Calculated properties

| formula | symmetry | system | functional | remark | Arrhenius activation energy of the c-axis mass-transport diffusion coefficient of Re (not the tracer coefficient) at 300 °C [eV] | log10 D_Re (cm²/s) at 100 °C, ∥ c, net transport, not tracer | log10 D_Re (cm²/s) at 300 °C, ∥ c, net transport, not tracer | log10 D_Re (cm²/s) at 400 °C, ∥ c, net transport, not tracer |
|---|---|---|---|---|---|---|---|---|
| Al6Re | Cmcm | Re-rich by 0.2 at.% | RPBE + transition-state theory with r2SCAN vibrations | the same calculation in r2SCAN missed its lab check on diffusion in compounds; a lower path may exist | 2.82 | -39.7 | -26.4 | -22.8 |